| crystal | case | theory | remark | result |
|---|---|---|---|---|
| 4H-SiC(0001), with one OH on each top Si atom, after replacing 6.1 OH per nm² by Cl | reaction OH(surface) + HCl(g) → Cl(surface) + H2O(g), 0.98 nm² cell | RPA@PBEsol//r2SCAN+rVV10 | r2SCAN+rVV10 missed its lab check on metals; on the hexagonally stacked one of this polytype's two terraces; the starting surface has a lower form | mean reaction energy between zero coverage and this coverage 0.44 eV |
| initially bare AlN(10-10), after replacing 3.2 N per nm² by 3 F each | reaction N(surface) + 3 HF(g) → 3 F(surface) + NH3(g), 0.93 nm² cell | RPBE//r2SCAN+rVV10 | not checked against measurements | mean reaction energy between zero coverage and this coverage -5.37 eV; avg. reaction energy, initial coverage 2.2 nm⁻², final coverage as stated -4.46 eV |
| nickel (110) surface, bare before adsorption, with 2.9 × 10¹⁴ H atoms/cm² adsorbed | reaction H(g) → H(surface), 0.68 nm² slab cell | r2SCAN+rVV10 | this method missed its lab check; its electronic state is in doubt | mean reaction energy between zero coverage and this coverage -2.83 eV |
| β-Si3N4(0001) with 6.0 OH and 6.0 NH per nm², after replacing 4.0 OH per nm² by Cl | reaction OH(surface) + HCl(g) → Cl(surface) + H2O(g), 1.50 nm² cell | rev-vdW-DF2//r2SCAN+rVV10 | not checked against measurements; the starting surface has a lower form | mean reaction energy between zero coverage and this coverage 0.23 eV; avg. reaction energy, initial coverage 2.0 nm⁻², final coverage as stated 0.23 eV |
| (2×1)-reconstructed Si0.5Ge0.5(100) surface with every dimer atom capped by a single Cl, after adsorbing 0.8 × 10¹⁴ O atoms/cm² | reaction H2O(g) → O(surface) + H2(g), 1.23 nm² slab cell | HSE06//r2SCAN+rVV10 | r2SCAN+rVV10 missed its lab check on metals; a rebuilt layer, which a real surface needn't reach; one random arrangement of the alloy | mean reaction energy between zero coverage and this coverage -0.86 eV |
| Si(100)-(2×1), with one H on each dimer atom, after replacing 6.8 H per nm² by F | reaction H(surface) + HF(g) → F(surface) + H2(g), 1.18 nm² cell | r2SCAN+rVV10 | this method missed its lab check on metals | mean reaction energy between zero coverage and this coverage -0.98 eV; avg. reaction energy, initial coverage 5.1 nm⁻², final coverage as stated -0.94 eV |
| initially bare NiO(100) after substitution of 2.9 O per nm², each by 2 Cl | reaction O(surface) + Cl2(g) → 2 Cl(surface) + 1/2 O2(g), 1.38 nm² slab cell | rev-vdW-DF2//r2SCAN+rVV10 | not checked against measurements; a rebuilt layer, which a real surface needn't reach | mean reaction energy between zero coverage and this coverage -0.96 eV |
| reconstructed, initially clean β-Ga2O3(010) slab with 2 F substituted for each of 7.3 O atoms per nm² | reaction O(surface) + 2 HF(g) → 2 F(surface) + H2O(g), 1.37 nm² slab cell | r2SCAN+rVV10 | not checked against measurements; a rebuilt layer, which a real surface needn't reach | mean reaction energy between zero coverage and this coverage -2.02 eV; avg. reaction energy, initial coverage 5.1 nm⁻², final coverage as stated -1.30 eV |
| initially bare Cu(110), after adsorbing 2.8 N per nm² | reaction 1/2 N2(g) → N(surface), 0.72 nm² cell | RPBE//r2SCAN+rVV10 | r2SCAN+rVV10 missed its lab check | mean reaction energy between zero coverage and this coverage 1.32 eV; avg. reaction energy, initial coverage 1.4 nm⁻², final coverage as stated 1.33 eV |
| initially bare Al(110), after adsorbing 8.9 N per nm² | reaction NH3(g) → N(surface) + 3/2 H2(g), 0.90 nm² cell | rev-vdW-DF2//r2SCAN+rVV10 | r2SCAN+rVV10 missed its lab check; a rebuilt layer, which a real surface needn't reach | mean reaction energy between zero coverage and this coverage -1.09 eV |
| N-covered RuAl(110) at a coverage of 16.0 N atoms/nm², starting from the clean surface | reaction NH3(g) → N(surface) + 3/2 H2(g), 1.00 nm² slab cell | rev-vdW-DF2//r2SCAN+rVV10 | r2SCAN+rVV10 missed its lab check; a rebuilt layer, which a real surface needn't reach; r2SCAN+rVV10's magnetism here may be an artefact | mean reaction energy between zero coverage and this coverage 0.39 eV |
| amorphous HfO2 with 6.7 × 10¹⁴ OH cm⁻² originally, after conversion of 1.7 × 10¹⁴ cm⁻² of them to Cl | reaction OH(surface) + 1/2 Cl2(g) → Cl(surface) + 1/2 O2(g) + 1/2 H2(g), 1.20 nm² slab cell | rev-vdW-DF2//r2SCAN+rVV10 | not checked against measurements; a rebuilt layer, which a real surface needn't reach; one patch of a glass that a learned potential made | mean reaction energy between zero coverage and this coverage 1.07 eV |
| hydroxylated rutile SnO2(110), with 4.7 terminal OH and 4.7 bridging OH per nm², after replacing 7.0 OH per nm² by Cl | reaction OH(surface) + 1/2 Cl2(g) → Cl(surface) + 1/2 O2(g) + 1/2 H2(g), 1.29 nm² cell | r2SCAN+rVV10 | not checked against measurements; sensitive to the slab's thickness | mean reaction energy between zero coverage and this coverage 1.40 eV |
| hydroxylated m-ZrO2 (-111) surface, bridging OH density 4.5 nm⁻², following replacement of 3.0 OH nm⁻² by F | reaction OH(surface) + HF(g) → F(surface) + H2O(g), 1.33 nm² slab cell | RPBE//r2SCAN+rVV10 | not checked against measurements | mean reaction energy between zero coverage and this coverage -0.58 eV; avg. reaction energy, initial coverage 1.5 nm⁻², final coverage as stated -0.55 eV |
| 2.9 HF/nm² adsorbed on fluorinated α-Al2O3(0001) with an initial bridging-F coverage of 15.3 nm⁻² | reaction HF(g) → HF(surface, split or whole), 1.37 nm² slab cell | r2SCAN+rVV10 | not checked against measurements; a rebuilt layer, which a real surface needn't reach | mean reaction energy between zero coverage and this coverage -0.64 eV; avg. reaction energy, initial coverage 1.5 nm⁻², final coverage as stated -0.73 eV |
| rearranged form of amorphous SiO2 with OH, after adsorbing 5.5 HCl per nm² | reaction HCl(g) → HCl(surface, split or whole), 1.45 nm² cell | rev-vdW-DF2//r2SCAN+rVV10 | not checked against measurements; a rebuilt layer, which a real surface needn't reach; one patch of a glass that a learned potential made | mean reaction energy between zero coverage and this coverage -0.41 eV; avg. reaction energy, initial coverage 4.1 nm⁻², final coverage as stated -0.24 eV |
| 2D MoS2 (one monolayer thick) after swapping 8.6 S atoms per square nanometre for O | reaction S(surface) + 1/2 O2(g) → O(surface) + 1/2 S2(g), 1.40 nm² slab cell | RPBE//r2SCAN+rVV10 | not checked against measurements | mean reaction energy between zero coverage and this coverage -0.49 eV |
| initially bare Au(100), after adsorbing 8.9 Br per nm² | reaction 1/2 Br2(g) → Br(surface), 1.34 nm² cell | rev-vdW-DF2//r2SCAN+rVV10 | r2SCAN+rVV10 missed its lab check; a rebuilt layer, which a real surface needn't reach | mean reaction energy between zero coverage and this coverage -0.92 eV; avg. reaction energy, initial coverage 5.9 nm⁻², final coverage as stated -0.34 eV |
| F-covered TiN(100) at a coverage of 22.4 F atoms/nm², starting from the clean surface | reaction 1/2 F2(g) → F(surface), 0.71 nm² slab cell | rev-vdW-DF2//r2SCAN+rVV10 | not checked against measurements; a rebuilt layer, which a real surface needn't reach; the slab may be too thin | mean reaction energy between zero coverage and this coverage -3.68 eV; avg. reaction energy, initial coverage 16.8 nm⁻², final coverage as stated -3.70 eV |
| silver (111) surface, bare before adsorption, with 4.6 × 10¹⁴ I atoms/cm² adsorbed | reaction 1/2 I2(g) → I(surface), 0.86 nm² slab cell | r2SCAN+rVV10 | this method missed its lab check | mean reaction energy between zero coverage and this coverage -1.88 eV; avg. reaction energy, initial coverage 3.5 nm⁻², final coverage as stated -1.91 eV |
| iridium (100) surface, bare before adsorption, with 13.6 × 10¹⁴ H atoms/cm² adsorbed | reaction 1/2 H2(g) → H(surface), 1.18 nm² slab cell | r2SCAN+rVV10 | this method missed its lab check | mean reaction energy between zero coverage and this coverage -0.82 eV; avg. reaction energy, initial coverage 10.2 nm⁻², final coverage as stated -0.84 eV |
| I-covered NiAl(110) at a coverage of 1.1 I atoms/nm², starting from the clean surface | reaction I(g) → I(surface), 0.92 nm² slab cell | r2SCAN+rVV10 | this method missed its lab check | mean reaction energy between zero coverage and this coverage -2.86 eV |
| initially bare Mo(110), after adsorbing 7.2 Br per nm² | reaction Br(g) → Br(surface), 0.84 nm² cell | rev-vdW-DF2//r2SCAN+rVV10 | r2SCAN+rVV10 missed its lab check | mean reaction energy between zero coverage and this coverage -3.87 eV |
| TiO2(101) (anatase, initially bare) after HF adsorption to a surface coverage of 2.6 per square nanometer | reaction HF(g) → HF(surface, split or whole), 1.16 nm² slab cell | RPBE//r2SCAN+rVV10 | not checked against measurements | mean reaction energy between zero coverage and this coverage -0.74 eV; avg. reaction energy, initial coverage 1.7 nm⁻², final coverage as stated -0.76 eV |
| rearranged form of bare C54-TiSi2(001), after adsorbing 7.7 H per nm² | reaction H(g) → H(surface), 1.57 nm² slab cell | r2SCAN+rVV10 | not checked against measurements; a rebuilt layer, which a real surface needn't reach | mean reaction energy between zero coverage and this coverage -2.52 eV |
| germanium (100) surface, initially bare with p(2×2) buckled dimers, with 4.7 × 10¹⁴ Cl atoms/cm² adsorbed | reaction Cl(g) → Cl(surface), 1.28 nm² slab cell | RPBE//r2SCAN+rVV10 | r2SCAN+rVV10 missed its lab check on metals | mean reaction energy between zero coverage and this coverage -3.06 eV |
| OH-terminated amorphous Ta2O5 (restructured, HF uptake of 0.8 molecules nm⁻²) | reaction HF(g) → HF(surface, split or whole), 1.27 nm² slab cell | HSE06//r2SCAN+rVV10 | not checked against measurements; one patch of a glass that a learned potential made | mean reaction energy between zero coverage and this coverage -1.09 eV |
| initially bare Pd(111), after adsorbing 1.3 H per nm² | reaction 1/2 H2(g) → H(surface), 0.79 nm² cell | rev-vdW-DF2//r2SCAN+rVV10 | r2SCAN+rVV10 missed its lab check; its electronic state is in doubt; r2SCAN+rVV10's magnetism here may be an artefact | mean reaction energy between zero coverage and this coverage -0.53 eV |
| platinum (111) surface, bare before adsorption, with 11.2 × 10¹⁴ I atoms/cm² adsorbed | reaction 1/2 I2(g) → I(surface), 0.80 nm² slab cell | RPBE//r2SCAN+rVV10 | r2SCAN+rVV10 missed its lab check; a rebuilt layer, which a real surface needn't reach; r2SCAN+rVV10's magnetism here may be an artefact | mean reaction energy between zero coverage and this coverage -0.40 eV; avg. reaction energy, initial coverage 7.5 nm⁻², final coverage as stated 0.09 eV |
| initially bare Ru(10-10), after adsorbing 17.4 O per nm² | reaction 1/2 O2(g) → O(surface), 0.92 nm² cell | RPBE//r2SCAN+rVV10 | r2SCAN+rVV10 missed its lab check; a rebuilt layer, which a real surface needn't reach; r2SCAN+rVV10's magnetism here may be an artefact | mean reaction energy between zero coverage and this coverage -1.58 eV; avg. reaction energy, initial coverage 13.1 nm⁻², final coverage as stated -0.65 eV |
| HCl-treated amorphous InGaZnO4 (bare before treatment, 12.0 HCl/nm² adsorbed) | reaction HCl(g) → HCl(surface, split or whole), 1.16 nm² slab cell | HSE06//r2SCAN+rVV10 | not checked against measurements; a rebuilt layer, which a real surface needn't reach; one patch of a glass that a learned potential made | mean reaction energy between zero coverage and this coverage -1.31 eV; avg. reaction energy, initial coverage 7.7 nm⁻², final coverage as stated -0.94 eV |